DFT results

Sc2PtBe3 (P6_3/mmc) by a learned potential, on a structure that the potential relaxed and DFT didn't → mean atomic volume of the structure optimised with a machine-learned potential and not with DFT 13.67 Å³ per atom, MLFF formation energy E_form of the MLFF-optimised structure without DFT re-optimisation -0.541 eV/atom, ML-potential decomposition energy (negative if stable, structure relaxed by the potential and not by DFT) 45 meV per atom